First-principles data

Sc4CdAg (space group Cmmm) was studied in LDA (remark: doubtful: it includes the strain energy of another functional's geometry), where its mixing energy relative to Sc2Cd and Sc2Ag in the I4/mmm structure equals 14.20 meV/atom.